MoGeSi (C2/m) | HSE06 | density of electronic states g(E) within roughly 0.2 eV on either side of the Fermi level: 0.057 states/eV per atom
MgZrRu4 (F-43m), on the lattice of MgZrCo4 | PBEsol | density of electronic states g(E) within roughly 0.2 eV on either side of the Fermi level: 0.787 states/eV per atom
ScHfN2 (P4/mmm) | GAM | density of electronic states g(E) within roughly 0.2 eV on either side of the Fermi level: 0.227 states/eV per atom | average Fermi velocity: 8.800 10⁵ m/s | direction-averaged Drude plasma frequency: 6.580 eV | in-plane Drude plasma frequency: 6.644 eV | Drude plasma energy ħω_p along the c axis: 6.450 eV | directionally averaged resistivity–mean free path product: 10.88 10⁻¹⁶ Ω m²
Nb4Mn (I4/m) | PBEsol | density of electronic states g(E) within roughly 0.2 eV on either side of the Fermi level: 0.881 states/eV per atom | VRH shear modulus G: 46.51 GPa | E_VRH: 129.4 GPa | elastic stiffness coefficient c11: 263.8 GPa | elastic stiffness coefficient c12: 179.1 GPa | elastic stiffness coefficient c13: 146.9 GPa
CuAl2 (Cmcm), on the lattice of RhAl2 | PBEsol | density of electronic states g(E) within roughly 0.2 eV on either side of the Fermi level: 0.373 states/eV per atom | direction-averaged Drude plasma frequency: 9.740 eV | directionally averaged resistivity–mean free path product: 6.348 10⁻¹⁶ Ω m²
AgNi2In (P63/mmc) | WC (remark: doubtful: the average over energy may be far from the value at the Fermi level itself, and can even change the other way) | density of electronic states g(E) within roughly 0.2 eV on either side of the Fermi level: 0.664 states/eV per atom
LiNiAl2 (Fm-3m) | HISS | density of electronic states g(E) within roughly 0.2 eV on either side of the Fermi level: 0.186 states/eV per atom | average Fermi velocity: 12.40 10⁵ m/s
Y4Au3Cd (P4/mmm), on the lattice of Y4Au3Zn | r2SCAN | density of electronic states g(E) within roughly 0.2 eV on either side of the Fermi level: 0.548 states/eV per atom
NbPd4 (I4/m), -0.5% biaxial strain in the (001) plane | r2SCAN-L | density of electronic states g(E) within roughly 0.2 eV on either side of the Fermi level: 0.771 states/eV per atom | elastic strain energy: 0.444 meV atom⁻¹ | mean in-plane normal stress in the tension-positive convention: -0.883 GPa
ordered Pd2In0.5Ga0.5Al2 (C2/m), at 3 GPa | HSE06 | density of electronic states g(E) within roughly 0.2 eV on either side of the Fermi level: 0.212 states/eV per atom
LaScPt2Zn (I-4m2), -1.5% biaxial strain in the (001) plane | LDA | density of electronic states g(E) within roughly 0.2 eV on either side of the Fermi level: 0.710 states/eV per atom
MnCo2Sn3 (Cmmm), +1% biaxial strain in the (100) plane | r2SCAN | density of electronic states g(E) within roughly 0.2 eV on either side of the Fermi level: 0.618 states/eV per atom | near-EF spin polarization: -16.35 % | highest spin magnetic moment among all atomic sites: 3.578 Bohr magnetons
PbSi4C (Imm2), -3.6% uniaxial strain along [010], other dimensions held | HSE06 | density of electronic states g(E) within roughly 0.2 eV on either side of the Fermi level: 0.220 states/eV per atom | uniaxial stress (tension positive): -6.631 GPa
HfZrZnIn (I4/mmm), at 5 GPa | HSE06 | density of electronic states g(E) within roughly 0.2 eV on either side of the Fermi level: 0.617 states/eV per atom
W3Ag (Immm) | PBEsol | density of electronic states g(E) within roughly 0.2 eV on either side of the Fermi level: 0.654 states/eV per atom | average Fermi velocity: 4.145 10⁵ m/s | VRH shear modulus G: 90.52 GPa | E_VRH: 243.6 GPa | direction-averaged Drude plasma frequency: 4.745 eV | directionally averaged resistivity–mean free path product: 10.53 10⁻¹⁶ Ω m²
Pd2P (Fm-3m) | PBEsol | density of electronic states g(E) within roughly 0.2 eV on either side of the Fermi level: 0.680 states/eV per atom | average Fermi velocity: 5.692 10⁵ m/s | VRH shear modulus G: 40.88 GPa | E_VRH: 114.2 GPa | elastic stiffness coefficient c11: 226.5 GPa | elastic stiffness coefficient c12: 161.3 GPa
SnCu (Cmcm) | PBEsol | density of electronic states g(E) within roughly 0.2 eV on either side of the Fermi level: 0.336 states/eV per atom | average Fermi velocity: 11.10 10⁵ m/s | direction-averaged Drude plasma frequency: 8.347 eV | directionally averaged resistivity–mean free path product: 8.802 10⁻¹⁶ Ω m²
Pd5ZnSe (P4/mmm) | r2SCAN | density of electronic states g(E) within roughly 0.2 eV on either side of the Fermi level: 0.281 states/eV per atom
Ti2VSi3 (Amm2), at 8 GPa | r2SCAN | density of electronic states g(E) within roughly 0.2 eV on either side of the Fermi level: 0.527 states/eV per atom
full-Heusler ScPd2Sn | LDA | density of electronic states g(E) within roughly 0.2 eV on either side of the Fermi level: 0.498 states/eV per atom | average Fermi velocity: 4.942 10⁵ m/s
H2Br3 (Fdd2) | HISS | density of electronic states g(E) within roughly 0.2 eV on either side of the Fermi level: 0.319 states/eV per atom
TaNbMo3 (I4mm) | HSE06 | density of electronic states g(E) within roughly 0.2 eV on either side of the Fermi level: 0.436 states/eV per atom
Zr3Sn (Cmcm), on the lattice of Ti3Sn | r2SCAN+SOC | density of electronic states g(E) within roughly 0.2 eV on either side of the Fermi level: 0.574 states/eV per atom
IrSnTe4 (C2/m), +1.5% uniaxial strain along [001] | PBEsol | density of electronic states g(E) within roughly 0.2 eV on either side of the Fermi level: 0.407 states/eV per atom | elastic strain energy: 1.583 meV atom⁻¹ | uniaxial stress (tension positive): 1.248 GPa